First-principles data

According to GGA-PBEsol, ordered AlP0.5As0.5 in R3m (+0.5% uniaxial strain along [0001]) has a lattice constant a of 3.936 Å, a lattice constant c of 19.39 Å, a density of 3.061 g/cm³, a mean distance to the nearest neighbour of 2.395 Å, a shortest distance from Al to its first shell of neighbours of 2.375 Å and a longest distance from Al to its first shell of neighbours of 2.461 Å.